First-principles data

Q: What does HSE06 give for SrZnSi (11$\bar{2}$0) [P6$_{3}$/mmc] (8.5 Å film)?
A: The E$_{vac}$ − E$_{CBM}$ is 2.9 eV.

Task: estimate the HSE06 result for CaScAu$_{4}$ [P4/mmm].
Answer: calculated electronic band gap 0.0 eV

Task: estimate the r2SCAN result for RhGaSb (110) [F$\bar{4}$3m] (6.5 Å film).
Answer: electronic density of states near the Fermi level (within about 0.2 eV) 0.692 states/eV per atom

Q: What does r2SCAN-L give for WAl$_{5}$ [P6$_{3}$22]?
A: The electronic density of states near the Fermi level (within about 0.4 eV) is 0.192 states/eV per atom.

Q: What does PBEsol give for Mn$_{Co}$ (site 1 of 2) in MgCo [Fd$\bar{3}$m] (1 in 12) (remark: doubtful)?
A: The electronic density of states near the Fermi level (within about 0.4 eV) is 0.980 states/eV per atom, the spin polarisation in the vicinity of the Fermi level is 14.81 %, the net spin magnetic moment per cell is 0.381 μB and the maximum spin magnetic moment on a single atom is 2.313 μB.

Task: estimate the r2SCAN result for Y$_{8}$Ag$_{2}$Ga [C2/m].
Answer: electronic density of states near the Fermi level (within about 0.4 eV) 0.807 states/eV per atom

Task: estimate the rev-vdW-DF2 result for Hf$_{2}$TaSe$_{6}$ [R$\bar{3}$].
Answer: average volume per atom 24 Å3/atom

Q: What does LDA give for Zr$_{3}$Ir$_{2}$PdAl$_{3}$ [P$\bar{6}$2m]?
A: The electronic density of states near the Fermi level (within about 0.4 eV) is 0.431 states/eV per atom.

Q: What does PET-OMat-S (machine-learned potential) give for neutral Bi$_{Te}$ in La$_{3}$Bi$_{2}$Te [P$\bar{3}$m1] (24-atom cell, from the pure elements)?
A: The formation energy is 1.2 eV.

Task: estimate the MS-PBEl result for neutral H$_{i}$ in Hf$_{2}$Ir$_{5}$Pt [Pbam] (32-atom cell).
Answer: electronic density of states near the Fermi level (within about 0.4 eV) 0.521 states/eV per atom

Task: estimate the r2SCAN+rVV10+SOC result for neutral Ag$_{Cu}$ in Ag$_{8}$CuIn$_{3}$ [P3m1] (48-atom cell, from the pure elements) (remark: doubtful: it includes the strain energy of another functional's geometry).
Answer: formation energy -0.8 eV

Task: estimate the PBEsol0 result for a neutral Ge vacancy (site 2 of 2) in SrGe2 [R-3m] (24-atom cell) (remark: doubtful).
Answer: calculated max. energy gap near E$_{F}$ 0.889 eV and calculated ε(lowest unoccupied) − ε(highest occupied) 0.889 eV

Q: What does LDA give for K3ScH4F2 [P-1] (remark: doubtful)?
A: The hole eff. mass (directional harmonic avg.) is 1.763 m0.

Task: estimate the HSE06 result for the (11-20) surface of RbScHgBr6 [P312] (14.1 Å film).
Answer: E$_{vac}$ − E$_{VBM}$ 7.7 eV

Task: estimate the vdW-DF2 result for a neutral C vacancy (site 2 of 3) in Ti4VAl2C3 [R3m] (40-atom cell).
Answer: electronic density of states near the Fermi level (within about 0.4 eV) 0.491 states/eV per atom

Q: What does r2SCAN+SOC give for the (110) surface of La3Pt4Ge2 [C2/m] (8.0 Å film) (remark: doubtful: it includes the strain energy of another functional's geometry)?
A: The surface energy per unit area is 1.3 J/m2.

Task: estimate the LDA result for Cu$_{5}$SnAs [P4/mmm].
Answer: electronic density of states near the Fermi level (within about 0.4 eV) 0.271 states/eV per atom

Q: What does HSE06 give for the (010) surface of SrZn2Al5 [Immm] (14.6 Å film)?
A: The vacuum work function is 4.0 eV.

Q: What does HSE06 give for Ti$_{3}$Ir$_{2}$NiGa$_{3}$ (10$\bar{1}$0) [P$\bar{6}$2m] (6.1 Å film)?
A: The electronic density of states near the Fermi level (within about 0.2 eV) is 0.717 states/eV per atom.

Q: What does PBEsol give for the (110) surface of CrTi2Te4 [C2/m] (3.6 Å film)?
A: The surface energy per unit area is 0.6 J/m2.

Task: estimate the LDA result for Cd$_{Mg}$ in Mg$_{2}$ScNi$_{9}$ [R$\bar{3}$m] (1 in 6).
Answer: electronic density of states near the Fermi level (within about 0.4 eV) 1.103 states/eV per atom, spin polarisation in the vicinity of the Fermi level -8.30 %, net spin magnetic moment per cell 2.853 μB and maximum spin magnetic moment on a single atom 0.126 μB

Task: estimate the PET-OMAD-S (machine-learned potential) result for V$_{9}$Mo$_{2}$ (110) [C2/m] (11.9 Å film).
Answer: surface energy per unit area 2.8 J/m2

Task: estimate the PBEsol result for FrK$_{2}$NbO$_{4}$ (100) [I$\bar{4}$2m] (9.7 Å film).
Answer: surface energy per unit area 0.4 J/m2

Q: What does HSE06 give for the (11-20) surface of MgTi2C [P63/mmc] (7.7 Å film)?
A: The electronic density of states near the Fermi level (within about 0.2 eV) is 0.525 states/eV per atom.

Task: estimate the r2SCAN result for Ge substituting for Al (9-fold site) in Ti6Rh7Al16 [Fm-3m] (1 in 16).
Answer: energy of substitution 0.0 eV

Q: What does PBEsol give for Re$_{Si}$ (site 1 of 2) in SiO$_{2}$ [Ibam] (1 in 12)?
A: The net spin magnetic moment per cell is 1 μB.

Task: estimate the HSE06 result for Br substituting for O (next to 3 V) in CaV2O5 [P21/m] (1 in 20).
Answer: a-axis lattice constant 3.557 Å, unit-cell parameter b 11.74 Å, lattice parameter c 5.196 Å, average of the 3 shortest interatomic distances from the doping site 2.570 Å and per-atom volume change ΔV/V$_{0}$ 7.263 %

Task: estimate the HSE06 result for As$_{P}$ (6-fold site) in LaCo$_{5}$P$_{3}$ [Cmcm] (1 in 12).
Answer: energy of substitution 0.7 eV

Q: What does PBEsol give for neutral V$_{Sb}$ (8-fold site) in La$_{4}$Sb$_{3}$O$_{4}$ [C2] (33-atom cell) (remark: doubtful: the average over energy may be far from the value at the Fermi level itself, and can even change the other way)?
A: The electronic density of states near the Fermi level (within about 0.4 eV) is 0.184 states/eV per atom.

Task: estimate the HSE06 result for Pb substituting for Co in C15 TiCo2 [Fd-3m] (1 in 16).
Answer: spin polarisation in the vicinity of the Fermi level -3.69 %, net spin magnetic moment per cell 12.34 μB and maximum spin magnetic moment on a single atom 2.061 μB

Task: estimate the r2SCAN result for InBNP (010) [Cm] (4.5 Å film) (remark: doubtful: the cells may differ in a second way, such as a distortion that only some of them made, so their differences needn't come from the stated change).
Answer: surface energy per unit area 0.3 J/m2

Q: What does MACE-MPA-0 (machine-learned potential) give for SrIrRhO$_{6}$ [P312]?
A: The Voigt–Reuss–Hill shear modulus is 30.35 GPa, the Hill-averaged Young's modulus is 80.85 GPa, the Γ-point frequency of the computational cell's topmost phonon branch is 598.3 1/cm, the formation energy referenced to the P$\bar{3}$1m phases of SrIr$_{2}$O$_{6}$ and SrRh$_{2}$O$_{6}$ is -37.25 meV/atom, the Hill-averaged Poisson ratio is 0.332 and the polycrystalline longitudinal elastic wave velocity v$_{l}$ is 4.455 km/s.